DFT results

PBEsol run on LaRu2AsSi (I4mm) finished: D(E) averaged from about 0.4 eV below to about 0.4 eV above EF = 0.446 states/eV per atom
HLE17 run on CaRhSiN (P4/nmm) finished: D(E) averaged from about 0.4 eV below to about 0.4 eV above EF = 0.168 states/eV per atom
HSEsol run on chromium phosphide (CrP) (P63/mmc) finished: D(E) averaged from about 0.4 eV below to about 0.4 eV above EF = 0.298 states/eV per atom
r2SCAN+D3(BJ) run on TaNbS4 (R3m), m/n superlattice, m = 2, n = 2 finished: D(E) averaged from about 0.4 eV below to about 0.4 eV above EF = 0.538 states/eV per atom
PBEsol run on Fe2CuCo2NiCd2 (P-4m2) finished: D(E) averaged from about 0.4 eV below to about 0.4 eV above EF = 0.719 states/eV per atom, spin polarisation near the Fermi level = -49.87 %, largest on-site spin moment = 2.776 Bohr magnetons
HSE06 run on Sc3ZnN (Pm-3m) finished: D(E) averaged from about 0.4 eV below to about 0.4 eV above EF = 0.354 states/eV per atom
r²SCAN run on zirconium monogermanide (ZrGe) (Pnma) finished: D(E) averaged from about 0.4 eV below to about 0.4 eV above EF = 0.299 states/eV per atom
LDA run on cobalt monosilicide (CoSi) (C2/m) finished: D(E) averaged from about 0.4 eV below to about 0.4 eV above EF = 0.580 states/eV per atom
SCAN run on CrFeIr6 (Pmma), m/n superlattice, m = 2, n = 2 (remark: not the ground state) finished: D(E) averaged from about 0.4 eV below to about 0.4 eV above EF = 0.699 states/eV per atom, spin polarisation near the Fermi level = 37.78 %, largest on-site spin moment = 3.218 Bohr magnetons
LDA run on TaMoRhCu5 (Amm2), 1 + 1 superlattice finished: D(E) averaged from about 0.4 eV below to about 0.4 eV above EF = 0.791 states/eV per atom
SOGGA run on MoPtSi (Pnma) finished: D(E) averaged from about 0.4 eV below to about 0.4 eV above EF = 0.652 states/eV per atom
PBEsol run on Ta2WMn (P4/mmm) finished: D(E) averaged from about 0.4 eV below to about 0.4 eV above EF = 0.580 states/eV per atom
HSE06 run on CuNiO2 (P-4m2), m/n superlattice, m = 2, n = 2 finished: D(E) averaged from about 0.4 eV below to about 0.4 eV above EF = 0.278 states/eV per atom
optB88-vdW run on scandium monoselenide (ScSe) (P63/mmc) finished: D(E) averaged from about 0.4 eV below to about 0.4 eV above EF = 0.548 states/eV per atom
MVS run on Ca2LuGeN (P4/mmm) finished: D(E) averaged from about 0.4 eV below to about 0.4 eV above EF = 0.036 states/eV per atom
r2SCAN+rVV10 run on Zr2InAl (Cmmm) finished: D(E) averaged from about 0.4 eV below to about 0.4 eV above EF = 0.643 states/eV per atom
r2SCAN+rVV10 run on Au6CuPdIn2 (P3m1), m/n superlattice, m = 1, n = 1 finished: D(E) averaged from about 0.4 eV below to about 0.4 eV above EF = 0.341 states/eV per atom
LDA run on Hf4Ir3Rh3 (Cmmm), m/n superlattice, m = 1, n = 1 finished: D(E) averaged from about 0.4 eV below to about 0.4 eV above EF = 0.689 states/eV per atom
MS-PBEl run on YScTi4Co2 (Pm), m/n superlattice, m = 1, n = 1 finished: D(E) averaged from about 0.4 eV below to about 0.4 eV above EF = 1.235 states/eV per atom
HSE06 run on CoNiAlSi2 (P2/c), m/n superlattice, m = 2, n = 2 finished: D(E) averaged from about 0.4 eV below to about 0.4 eV above EF = 0.153 states/eV per atom
PBEsol run on InB2 (P6/mmm) finished: D(E) averaged from about 0.4 eV below to about 0.4 eV above EF = 0.266 states/eV per atom, Voigt–Reuss–Hill shear modulus = 60.93 GPa, VRH Young's modulus = 157.2 GPa, elastic stiffness constant C11 = 349.0 GPa, elastic stiffness constant C12 = 85.03 GPa, elastic stiffness constant C13 = 76.26 GPa
PBEsol run on La2Ni4InPb (P2/m), m/n superlattice, m = 2, n = 2 finished: D(E) averaged from about 0.4 eV below to about 0.4 eV above EF = 0.708 states/eV per atom
PBEsol run on Sc2RuLi (Fm-3m) finished: D(E) averaged from about 0.4 eV below to about 0.4 eV above EF = 0.632 states/eV per atom
HSE06 run on HfTiW4N2 (P21/m), 2 + 2 superlattice finished: D(E) averaged from about 0.4 eV below to about 0.4 eV above EF = 0.436 states/eV per atom
SOGGA run on Nb2Mo2C3 (R3m), m/n superlattice, m = 4, n = 4 finished: D(E) averaged from about 0.4 eV below to about 0.4 eV above EF = 0.417 states/eV per atom
LDA run on MnNi4Cu3 (P4/mmm) finished: D(E) averaged from about 0.4 eV below to about 0.4 eV above EF = 0.935 states/eV per atom, spin polarisation near the Fermi level = 23.35 %, largest on-site spin moment = 2.534 Bohr magnetons
PBEsol+SOC run on CoAgPtNiAl4 (Pmmm), m/n superlattice, m = 1, n = 1 finished: D(E) averaged from about 0.4 eV below to about 0.4 eV above EF = 0.440 states/eV per atom, largest on-site spin moment = 0.348 Bohr magnetons, magnitude of the largest atomic orbital magnetic moment = 0.021 Bohr magnetons
PBEsol run on Y10BC (P2/m), m/n superlattice, m = 1, n = 1 finished: D(E) averaged from about 0.4 eV below to about 0.4 eV above EF = 1.339 states/eV per atom
MS2 run on MnIr3 (P63/mmc) (remark: not the ground state) finished: D(E) averaged from about 0.4 eV below to about 0.4 eV above EF = 1.049 states/eV per atom, spin polarisation near the Fermi level = 47.74 %, largest on-site spin moment = 2.874 Bohr magnetons
r2SCAN+SOC run on W4B3C3 (Amm2), m/n superlattice, m = 1, n = 1 (remark: doubtful: the cells may differ in a second way, such as a distortion that only some of them made, so their differences needn't come from the stated change) finished: D(E) averaged from about 0.4 eV below to about 0.4 eV above EF = 0.350 states/eV per atom
r2SCAN+SOC run on SrCaAu2Zn2 (P21/c), m/n superlattice, m = 2, n = 2 finished: D(E) averaged from about 0.4 eV below to about 0.4 eV above EF = 0.493 states/eV per atom
HISS run on VCoSi2 (P4/nmm) finished: D(E) averaged from about 0.4 eV below to about 0.4 eV above EF = 0.277 states/eV per atom